When KBr₃ (potassium tribromide) in C2/c, no. 15 is calculated with r2SCAN+rVV10, the atomic volume is 34.7 Å3/atom.
When CsRb(OCN)₂ in Pma2, no. 28 is calculated with DFT-r2SCAN, the net magnetization is 0.00 μ_B/atom.
We ran DFT-r2SCAN on CsSnAsF₆ in R3m, no. 160 and found that its formation enthalpy is -2.48 eV per atom.
When KCrSnS₄ in P2/m, no. 10 is calculated with DFT-r2SCAN, the atomic volume is 24.9 Å3/atom.